First-principles data

compound	space group	case	theory	result	measured
Li2TiSiO5 (lithium titanium silicate)	Pnma, orthorhombic	-	r²SCAN, of the electrons alone, at long wavelengths	Δn 0.062; index of refraction 1.827	-
Ni3(AsO4)2 (nickel(II) arsenate)	Cmce, orthorhombic	-	r²SCAN+U	r2SCAN+U BTE phonon MFP at 50% thermal conductivity accumulation at 300 K 80.2 nm; Γ_4ph/Γ_total of heat-carrying phonons at 300 K (r2SCAN+U, BTE) 3.0 %; ratio of polycrystalline (50 nm grains) to single-crystal lattice thermal conductivity at 300 K in r2SCAN+U 41.9 %	-
PdAsSe	P213, cubic	-	r²SCAN+rVV10	shear modulus G 41 GPa; modulus of elasticity 108 GPa	-
Sr3MgZn3	Cmcm	-	DFT (r2SCAN)	bulk modulus B0 28 GPa	-
Ho2O2(SO4) (holmium oxysulfate)	C2/c, monoclinic	-	DFT (r2SCAN)	volume per atom 11.5 Å³/atom	-
Fe4AlGe	F-43m, cubic	(211) facet	DFT (r2SCAN)	surface formation energy 1.23 J/m²	-
wurtzite CdTe	P63mc	-	r²SCAN+rVV10	E_f -0.52 eV atom⁻¹	CdTe (F-43m): formation enthalpy -24 kcal/mol (300 K)
CdIn2SiAs4	I-42m, tetragonal	-	HSE06+D3	calculated minimum direct energy gap 1.18 eV; density 5.54 g/cc; E_hull (compound itself excluded from the hull) 5 meV/atom	-
Fe5Pt	Cmmm, orthorhombic	-	DFT (r2SCAN)	CIELAB a* − b* -4.9	-
Ti3BiTe	P21/m, monoclinic	-	DFT (r2SCAN)	bulk modulus B0 61 GPa	-
Y8ZrN6	R-3, rhombohedral	(0001) facet	DFT (r2SCAN)	workfunction 4.10 eV	-
Ag2MgGeSe4	Pc, monoclinic	-	r²SCANh	static dielectric constant ε0 8.6	-